First-principles data

HSE06-D3(BJ)//r2SCAN+rVV10 with a ωB97M-V cluster correction predicts that the etch step (*CH2)Si(CH3)3 + HCl(g) → *CH3 + SiCl(CH3)3(g) (HCl breaking the last Si-C back bond) on α-cristobalite SiO2(101) at a single-silanol coverage of 4.9 groups/nm² (simulation box with 1.63 nm² in-plane area) (remark: r2SCAN+rVV10 missed its lab check on barriers) has an activation barrier relative to the adsorbed reactants of 1.11 eV, an E(TS) − E(separated reactants) of 0.78 eV, a backward barrier from the surface-bound products of 2.24 eV and a ΔE_overall (maximum of later-state minus earlier-state energy, incl. desorption) of 1.11 eV.